[DD-r2SCANH] ordered GaSe0.625S0.375 (P3m1), at a pressure of 2 GPa: computed band-gap energy = 2.1 eV
[r2SCAN+SOC] Ba4TiRu3O12 (R-3m): maximum atom-resolved spin moment = 1.133 μB, highest atom-resolved orbital moment m_L in absolute value = 0.032 μB
[SCAN] Ga3AsBi2 (P4/mmm): density of states N(E) averaged over approximately E_F ± 0.2 eV = 0.443 states/eV per atom
[HSE06] Al2CdCo4Mn (Pmmm) (remark: doubtful: the cell isn't fully relaxed; without LO-TO splitting): highest phonon wavenumber at q = 0 (without LO–TO splitting) = 295 cm^-1